Computed values

r²SCAN run on RaRhGe (Pnma) finished: formation energy per atom = -0.62 eV/atom
r²SCAN run on TbTh2Al7 (Cmmm) finished: formation energy per atom = -0.33 eV/atom